Simulation summary

HgIn2Se3 in R3m, neutral Se vacancy / r2SCAN+rVV10 / change in net spin moment caused by a single vacancy: 0.00 Bohr magnetons
hexagonal zirconium(II) oxide (10$\bar{1}$1) surface in P$\bar{6}$2m, hexagonal / RPBE / RPBE molecular adsorption energy of H$_2$: -0.30 eV